First-principles data

Formula	Space group	Case	lab value	Functional	Remark	Result
SnAg2CaS4	I-42m, tetragonal	Cl_S defect, site fraction 1/16	-	HSE06 hybrid DFT	doubtful: a missing or small moment may come from starting with too little spin, or none	calculated largest gap near E_F 1.433 eV; calculated energy of the lowest unoccupied state relative to the highest occupied state 0.000 eV
TaAs2	I4/mmm, tetragonal	(110) facet, 9.6 Å thin film	-	DFT (PBEsol)	-	workfunction 4.29 eV
Hf2InCuO6	R3, rhombohedral	neutral In_Hf defect (site 1 of 2), supercell of 40 atoms	-	HSE06+D3(BJ)	-	calculated largest gap near E_F 2.131 eV; calculated energy of the lowest unoccupied state relative to the highest occupied state 0.099 eV; maximum spin magnetic moment on a single atom 0.283 μ_B
nickeline (NiAs)	-	neutral v_As defect, supercell of 32 atoms	-	DFT-LDA	-	density of states N(E) averaged over approximately E_F ± 0.4 eV 0.603 states/eV per atom
Al2S2Se	I41md	neutral Al vacancy, 40-atom cell	-	HSE12	-	calculated largest gap near E_F 1.996 eV; calculated energy of the lowest unoccupied state relative to the highest occupied state 1.996 eV; total spin moment m_s of the cell 1 μ_B; maximum spin magnetic moment on a single atom 0.341 μ_B
ZrSrSe3	Pnma, orthorhombic	(010) facet, 5.9 Å thin film	-	r2SCAN+D3(BJ)	-	IP 6.13 eV
InCuSe2	C2, monoclinic	-	InCuSe2 (I-42d): bulk modulus 75 GPa	r2SCAN+D3(BJ)	-	bulk modulus 29 GPa
BiSbTe2O7	C2	-	-	HSE06 hybrid DFT	doubtful: the cell and its end members may not have kept one structure	excess enthalpy over a mechanical mixture of C2/m Bi2Te2O7 and C2/m Sb2Te2O7 -5.387 meV atom⁻¹